## MoWS<sub>4</sub> in P-6m2
PBE+D3(BJ) results
density: 6.513 g/cm3
average distance from each atom to its closest neighbor: 2.403 Å
a: 3.151 Å
length of lattice vector c: 12.10 Å
average distance from the W site to its 6 nearest neighbors: 2.407 Å

## zinc-blende ZnSe in F-43m, -1% biaxial strain in the (001) plane
DFT-PBEsol results
density: 5.394 g/cm3
average distance from each atom to its closest neighbor: 2.435 Å
shortest Zn–neighbor distance in the first coordination shell: 2.435 Å
longest Zn–X distance (X = first-shell neighbor): 2.435 Å
lattice strain perpendicular to the (001) planes: 1.199 %
observed: unstrained ZnSe (F-43m): density = 5.26 g/cm³ (theoretical density)

## Sr<sub>2</sub>MnCoO<sub>6</sub> in Fm-3m, -0.8% [110] uniaxial strain
DFT-PBE results
density: 5.641 g/cm3
average distance from each atom to its closest neighbor: 2.073 Å
shortest O–neighbor distance in the first coordination shell: 1.914 Å
longest O–X distance (X = first-shell neighbor): 1.937 Å
average Poisson strain: 0.189 %

## Nb<sub>6</sub>InPb in Pm-3, under biaxial strain of +1.5% in the (001) plane
DFT-PBEsol results
density: 9.790 g/cm3
average distance from each atom to its closest neighbor: 2.685 Å
shortest In–neighbor distance in the first coordination shell: 2.937 Å
longest In–X distance (X = first-shell neighbor): 2.976 Å
lattice strain perpendicular to the (001) planes: -1.421 %